Simulation summary

compound, theory, valence offset (film less substrate) [eV], conduction offset (film less substrate) [eV]
"trigonal SiO2(10-11) with an orthorhombic ScAlN2(110) [wurtzite (10-10)] overlayer, fit 2", r²SCAN+rVV10 with HSE06 band edges, 2.59, -1.07